Calculated properties

We ran r2SCAN+U on trigonal CoBiSeO₆ (space group No. 163) (for T = 600 K) and found that its lattice thermal conductivity (a) is 4.4 W/(m K), its lattice thermal conductivity (b) is 4.4 W/(m K) and its lattice thermal conductivity (c) is 3.0 W/(m K).

We ran r²SCAN on Ca4Bi6O13 (space group Amm2) (remark: signs depend on the cell's orientation) and found that its piezoelectric strain coefficient (d15) is -0.3 pC/N, its piezoelectric strain coefficient (d24) is -14.9 pC/N, its piezoelectric strain coefficient (d31) is 8.3 pC/N, its piezoelectric strain coefficient (d32) is -12.4 pC/N and its piezoelectric strain coefficient (d33) is -3.4 pC/N.

We ran r²SCAN on ullmannite-type IrSbSe (space group No. 198) and found that its rms displacement along one axis at 0 K (Ir) is 0.026 Å, its rms displacement along one axis at 0 K (Sb) is 0.030 Å and its rms displacement along one axis at 0 K (Se) is 0.035 Å.

We ran r2SCAN+SOC on orthorhombic ZnSr₂P₂ (space group No. 36) and found that its undoped carriers of each sign (600 K) is 4.8e+14 per cm³ and its undoped carriers of each sign (900 K) is 4.6e+16 per cm³.

We ran r²SCAN on orthorhombic NbSbO₄ (space group No. 33) and found that its refractive indices for light polarised (along a) is 2.380, its refractive indices for light polarised (along b) is 2.350 and its refractive indices for light polarised (along c) is 2.387. Measurements on it find a refractive index of 2.3977 (stibiocolumbite, at 589 nm, least principal value, natural mineral, may contain Ta) and a refractive index of 2.42 (stibiocolumbite, at 589 nm, least principal value).

We ran r²SCAN on orthorhombic Mg₂GaO₅B (space group No. 55) (for T = 600 K) and found that its median free path (heat carriers) is 12 nm, its median speed (heat carriers) is 4.2 km/s and its median lifetime (heat carriers) is 2.7 ps.

When n-type carriers in cubic perovskite silver niobium oxide is calculated with HSE06+SOC, the Seebeck coefficient at 600 K (doping 1e+18 per cm³) is -676 μV/K, the Seebeck coefficient at 600 K (doping 1e+19 per cm³) is -478 μV/K, the Seebeck coefficient at 600 K (doping 1e+20 per cm³) is -284 μV/K and the Seebeck coefficient at 600 K (doping 1e+21 per cm³) is -108 μV/K.

We ran r2SCAN+U on rhombohedral RuNiBa₂O₆ (space group No. 166) and found that its nearest neighbours (Ru–O) is 1.92 Å, its nearest neighbours (Ni–O) is 2.01 Å and its nearest neighbours (Ba–O) is 2.86 Å.

We ran r²SCAN on stillwellite-type barium borophosphate and found that its strongest infrared line is 933 cm-1, its strongest infrared line's intensity is 1779 km/mol, its total infrared intensity is 6313 km/mol and its highest polar longitudinal frequency is 1249 cm-1.

We ran r2SCAN+rVV10 and r2SCAN on MgAl2Te2Se2 (space group P1) (remark: signs depend on the cell's orientation) and found that its piezoelectric strain coefficient (d21) is -1.0 pC/N, its piezoelectric strain coefficient (d22) is 1.4 pC/N, its piezoelectric strain coefficient (d23) is 0.1 pC/N, its piezoelectric strain coefficient (d24) is 0.8 pC/N, its piezoelectric strain coefficient (d25) is -4.5 pC/N and its piezoelectric strain coefficient (d26) is 0.2 pC/N.

When KIn3Cr2O8(OH)6 (space group R-3m) is calculated with HSE, the electronic permittivity is 3.01, the refractive index is 1.73, the birefringence is 0.021, the reflectance below the gap is 0.072 and the electronic polarisability is 29.9 Å³ per formula unit.

We ran r²SCAN on tetragonal Mg₂BaGe₂ (space group No. 139) and found that its rms displacement along one axis at 298 K (Ba) is 0.100 Å, its rms displacement along one axis at 298 K (Mg) is 0.100 Å and its rms displacement along one axis at 298 K (Ge) is 0.094 Å.

We ran r²SCAN on MgZrRhAl (space group F-43m) (remark: signs depend on the cell's orientation) and found that its ions' part of the Pockels coefficient (r41) is -0.66 pm/V.

When monoclinic BiPO₄ (bismuth(III) phosphate) (space group No. 11) (for T = 600 K) is calculated with r²SCAN, the lattice thermal conductivity (a) is 1.6 W/(m K), the lattice thermal conductivity (b) is 1.5 W/(m K) and the lattice thermal conductivity (c) is 2.0 W/(m K).

We ran r²SCAN on cubic strontium fluoride (space group No. 225) (for T = 300 K) and found that its lattice thermal conductivity is 10 W/(m K), its isotopically pure lattice thermal conductivity is 10 W/(m K), its lattice thermal conductivity in 100 nm grains is 6.9 W/(m K), its lattice thermal diffusivity is 4.4 mm²/s, its isochoric heat capacity is 2.32 MJ/(m³ K) and its heat capacity weighted anharmonic linewidth percent of frequency is 2.2. Experimentally, it has a thermal conductivity of 8.3 W/(m K) (cubic, single crystal, 300 K).

We ran r2SCAN+rVV10 on LaI (space group P63/mmc) and found that its highest mode slope is 6.3 cm-1/GPa, its highest mode Gruneisen parameter is 2.10, its least Gruneisen parameter of modes from 50 cm-1 is 1.8 and its bulk modulus is 47 GPa.